Computed values

r2SCAN+SOC run on LaAgAl6 (P4/mmm) finished: formation energy per atom = -0.3 eV/atom
r²SCAN run on InNbO4 (I41/a) finished: formation energy per atom = -2.4 eV/atom